First-principles data

formula, space group, system, theory, remark, result
rutile GeO2, P42/mnm, Al on Ge's site next to a vacancy of O, HSE06, -, pairing energy for Al_{Ge}⁻ + V_{O}²⁺ -> (Al_{Ge}-V_{O})⁺ (energy cost of separating the pair) 0.88 eV; pairing energy for Al_{Ge}⁻ + V_{O}⁰ -> (Al_{Ge}-V_{O})⁻ (energy cost of separating the pair) 0.24 eV
BaIrO2, Cmcm, "(110) surface, ending in Ba over O", r²SCAN, -, surface energy 0.60 J m-2
ordered AgInTe1.5S0.5, C2, Sn-on-In substitution, HSE06, -, (+/0) thermodynamic transition level above the valence band edge 0.97 eV; donor ionization energy (+/0) 0.09 eV
Ge3 In1 Sr2 Zn4(001) surface, P-4m2, "terminated by Sr over Ge and, on the other side, terminated by Zn over InGe", r²SCAN, -, average surface energy of the two slab faces 0.98 J m-2; mean tensile surface stress τ (in-plane average) -0.3 N/m
Ta1.25Nb0.75O5, C2/c, random mixed crystal, r²SCAN, -, E_form -3.01 eV per atom
CaMg2Ag, Cmcm, "(100) surface, ending in CaMg2Ag over CaMg2Ag", r²SCAN, -, perpendicular relaxation of the outermost calcium atoms away from the slab's central plane -0.07 Å; perpendicular relaxation of the outermost magnesium atoms away from the slab's central plane -0.07 Å; perpendicular relaxation of the outermost silver atoms away from the slab's central plane -0.10 Å
C10H8CoN6O4S2, P-1, "(100) surface, ending in H over CO (out of CH2O) and H, from the bulk band edges", HSE06, -, valence band maximum below the vacuum level 5.23 eV
O6 Pt1 Sb1 Sr2(100) surface, C2/m, "terminated by Sr over O, from the bulk band edges", HSE06, "The ionisation energy lies outside the usual range, so it may be wrong", valence band maximum below the vacuum level 2.25 eV
delta-tantalum mononitride, -, single tungsten impurity atom, r²SCAN, it replaces Ta; with a chemical potential of -0.6 eV for the replaced atom, ΔH_sol (elemental solute reference) 1.75 eV
rock salt calcium sulphide, Fm-3m, "Cl-on-S substitution, in the growth regime where the defect forms most readily", r2SCAN with HSE06 band edges, -, "formation energy (charge +1, Fermi level at VBM) -3.13 eV; formation energy (charge 0, Fermi level at VBM) 0.24 eV"
W0.5Cr0.5B, I41/amd, random mixed crystal, r²SCAN, -, ΔE_mix 19.0 meV atom⁻¹; regular solution parameter Ω 0.152 eV per shared site; density 11.3 g/cm³; V/V_Vegard − 1 2.3 %
Co3(BO3)2, Pnnm, "(001) surface, ending in Co over 2 O", r2SCAN+U, -, surface energy 1.12 J m-2
yttrium orthoscandate, P63cm, "N-on-O substitution, on the 4b lattice site, (x, y, z) = (1/3, 2/3, 0.25)", r2SCAN with HSE06 band edges, -, free-to-bound emission linewidth at 300 K (electron capture in charge state 0) 0.70 eV
magnesium hydroxide fluoride(101) surface, Pnma, "terminated by H over F, from the bulk band edges", HSE06, -, valence band maximum below the vacuum level 7.80 eV
La0.5Y1.5BiO2, I4/mmm, random mixed crystal, r²SCAN, -, E_form -2.94 eV per atom
Cd1 Mg2 Se3, Cc, native Se interstitial, r2SCAN+rVV10 with HSE06 band edges, -, ZPL energy for electron capture by the +1 charge state 2.25 eV; lattice relaxation energy for electron capture by the +1 charge state 0.37 eV; mean phonon energy ħω for electron capture at q = +1 28 meV; lower-bound estimate of the Huang–Rhys parameter S for electron trapping in charge state +1 13.3; classical nonradiative multiphonon (NMP) barrier for electron capture in charge state +1 2.37 eV; PL peak position for radiative electron capture by the +1 charge state 1.88 eV
C14H11LiO4, P-1, "N on O's site, site 2i at 0.47 0.93 0.12", r2SCAN+rVV10 with HSE06 band edges, -, N_unpaired (q = 0) 1; N_unpaired (q = -1) 0.00
LaMg4Cu, P-62m, "(10-10) surface, ending in Mg over La", r²SCAN, -, perpendicular relaxation of the outermost magnesium atoms away from the slab's central plane -0.14 Å
lanthanum diselenide, P21/c, "F-on-Se substitution, Wyckoff position 4e (0.5, 0.68, 0.38), at the chemical potential limit most favorable to the defect", r2SCAN+rVV10 with HSE06 band edges, further charges may be stable, "formation energy (charge +1, Fermi level at VBM) 1.13 eV; formation energy (charge -1, Fermi level at VBM) 1.38 eV"
P2 Sr2 Zn1, Ibam, Er-on-Sr substitution, HSE06, 4f levels left out, (+/0) thermodynamic transition level above the valence band edge 1.37 eV; donor ionization energy (+/0) 0.03 eV
B2 Ce1 Os2(001) surface, Fddd, terminated by Os over CeB2, r²SCAN, -, perpendicular relaxation of the outermost osmium atoms away from the slab's central plane -0.23 Å
half-Heusler TiIrSb(111) surface, F-43m, "terminated by Ti over Ir, from the bulk band edges", HSE06, -, electron affinity 2.69 eV
ordered Ba0.5Sr0.5TiO3, I4mm, -, r²SCAN, -, E_form -3.42 eV per atom
Hg1 K6 Se4(10-10) surface, P63mc, "terminated by K over 2 K, from the bulk band edges", HSE06, -, valence band maximum below the vacuum level 3.43 eV